Simulation summary

1. C4 Nb1 Ti3 in R-3m, rhombohedral: PBEsol bulk modulus 280 GPa
2. Pd1 Si5 W4 in P4/mmm, tetragonal: vdW-DF-C09 (remark: doubtful: it includes the strain energy of another functional's geometry) formation energy 0.0 eV/atom
3. Rb2Pb2S3 in C2/m: PET-MAD-S 1.6+D3(BJ) (machine-learned potential) formation energy -1.0 eV/atom
4. In1 O2 V1 in R-3m, rhombohedral, +4.5% shear strain between [0001] and [1-100]: HSE06 net magnetic moment 0.5 μB/atom